First-principles data

- outward diffusion of O at the Ru(10-10) surface, the most weakly bound atom of an adsorbed layer of 14.4 O atoms/nm² (10 per cell), with the others left on the surface, from its most stable site up to 2.15 Å deep to that on the surface: RPBE + harmonic transition-state theory on rescaled rev-vdW-DF2 geometries and vibrations (remark: not checked against measurements) decimal logarithm of the rate constant k in reciprocal seconds at 200 °C 4.9, decimal logarithm of the rate constant k in reciprocal seconds at 300 °C 6.4, decimal logarithm of the rate constant k in reciprocal seconds at 400 °C 7.4